Task: estimate the r2SCAN meta-GGA result for CdZn2O3 (Cm, No. 8) (under +0.75% shear between [100] and [010]).
Answer: E_strain 0.046 meV/atom and shearing stress (τ) 0.198 GPa

Q: What does rigid-ion Morse (force field) give for ordered Ge0.25Si0.75O2 (C2, No. 5) (+1.6% (001) biaxial strain, out-of-plane dimension fixed)?
A: The E_strain is 1.052 meV/atom and the average in-plane stress (tensile positive) is 0.698 GPa.

Task: estimate the Tersoff (force field) result for ordered Si0.5Ge0.5 (Pmma, No. 51) (+2.4% (100) biaxial strain, out-of-plane dimension fixed).
Answer: E_strain 15.30 meV/atom and average in-plane stress (tensile positive) 4.552 GPa

Task: estimate the PET-OMat-S (machine-learned potential) result for MgNiFe4O8 (R3m, No. 160) (under +2.25% shear between [11-20] and [0001]).
Answer: E_strain 0.942 meV/atom and shearing stress (τ) 1.245 GPa

Task: estimate the EAM (force field) result for FeCoPtNi (Pmmm) (-1.6% biaxial strain in the (010) plane).
Answer: E_strain 2.655 meV/atom and average in-plane stress (tensile positive) -2.396 GPa

Q: What does EAM (force field) give for Fe2Co2Pd (I4mm) (+2.25% biaxial strain in the (100) plane)?
A: The E_strain is 4.375 meV/atom and the average in-plane stress (tensile positive) is 2.676 GPa.

Q: What does DFT (PBEsol) give for α-gallium nitride (uniaxial strain ε = +1% along [1-100])?
A: The E_strain is 0.984 meV/atom and the uniaxial stress (tension positive) is 2.890 GPa.

Q: What does GFN1-xTB (tight binding) give for hexagonal-diamond Ge (P63/mmc) (+1.2% shear strain between [11-20] and [0001])?
A: The E_strain is 0.296 meV/atom and the shearing stress (τ) is 0.321 GPa.